DFT results

Q: What does transition-state theory on PBEsol with r2SCAN+rVV10's prefactor give for a single Cu adatom at a close-packed step, with Al in every second site of its edge, of Cu(100) (remark: the same calculation in r2SCAN+rVV10 missed its lab check on barriers; the added element's arrangement is assumed; the prefactor is assumed, and may be tenfold off)?
A: The rate per path of descending the step by exchange (25 °C) is 620 s⁻¹, the rate per path of descending the step by exchange (100 °C) is 57000 s⁻¹, the rate per path of descending the step by exchange (250 °C) is 9.8e+06 s⁻¹ and the rate per path of descending the step by exchange (400 °C) is 1.7e+08 s⁻¹.

Q: What does transition-state theory on RPBE with PBEsol's prefactor give for a single Ru adatom at an Si-decorated B step of Ru(0001) (triangular microfacet, Si in every third edge site) (remark: the same calculation in r2SCAN+rVV10 missed its lab check on barriers; functionals disagree on its spin; the added element's arrangement is assumed; the prefactor is assumed, and may be tenfold off)?
A: The rate per path of descending the step by exchange (25 °C) is 1e+08 s⁻¹, the rate per path of descending the step by exchange (100 °C) is 8.2e+08 s⁻¹, the rate per path of descending the step by exchange (250 °C) is 9e+09 s⁻¹ and the rate per path of descending the step by exchange (400 °C) is 3.4e+10 s⁻¹.

Q: What does transition-state theory on r2SCAN+rVV10 give for a single Al adatom at a close-packed step of Mo(110) (remark: this method missed its lab check on barriers; the slab's magnetism may be an artefact; the prefactor is assumed, and may be tenfold off)?
A: The rate per path of descending the step by exchange (25 °C) is 1.8e-06 s⁻¹, the rate per path of descending the step by exchange (100 °C) is 0.0090 s⁻¹, the rate per path of descending the step by exchange (250 °C) is 150 s⁻¹ and the rate per path of descending the step by exchange (400 °C) is 31000 s⁻¹.